Computed values

With SevenNet-0 (machine-learned potential), we obtain for a neutral tin vacancy (site 2 of 3) in triclinic Sn3Au5In6Ag (P1, No. 1) (30-atom supercell, elemental reference states) a formation energy of 0.34 eV. With r2SCAN, we obtain for La2Ir4Ge3Si (C222) a density of states within about 0.4 eV of the Fermi level of 0.496 states/eV per atom.